DFT results

* Ca2Mg4SSe5 (P-1, #2): DFT (r2SCAN) harmonic mean of the directional hole effective masses 0.460 mₑ, largest normal-mode wavenumber at the simulation cell's Brillouin-zone center 310.4 cm^-1, E_mix (ref. Mg6SSe5 and Ca6SSe5, both C2/m) 29.38 meV/atom
* AgAlTe2 (Pmn21): hybrid DFT (HSE06) computed bandgap energy 0.64 eV [measured: AgAlTe2 (I-42d): band gap = 2.27 eV]
* V2NbFe (P4/mmm): MACE-MPA-0 (machine-learned potential) (remark: without LO-TO splitting) top zone-centre optical mode 257 cm^-1
* InGeSb (Cm, #8): DFT (PBEsol) formation energy from the elements 0.15 eV per atom
* Sr2YSbO6 (C2/m): TASK electron effective mass m* 0.55 mₑ
* PdIn2 (I4/mcm, #140): DFT (PBEsol) bulk modulus K 92 GPa
* Ga5PSb4 (Cm): DFT (PBEsol) formation energy from the elements -0.15 eV per atom
* HfTaNb (I4mm, #107): hybrid DFT (HSE06) lowest q = 0 optical phonon frequency ν_opt (minus sign if imaginary) 104.9 cm^-1